Simulation summary

Cr1 Hf4 N4 (#87) by DFT (r2SCAN) => density of states within about 0.2 eV of the Fermi level 0.321 states/eV per atom, spin polarisation near the Fermi level 7.21 %, largest spin moment on one atom 2.264 μB